Simulation summary

We ran PBEsol on the band of the Si-H stretch of SiH3 bonded to Si (the higher in wavenumber of 2 such; one mode per cell) at the reacting site after the step Si2H6(g) → Si2H5* + H* (at the two atoms of one dimer (bare Si and bare Si)) on clean Si0.25Ge0.75(001)-2×1 (2.5 nm² cell) (remark: not checked against measurements; the product may have lower forms) and found that its infrared band strength per cell for out-of-plane polarisation is 8.1 km/mol.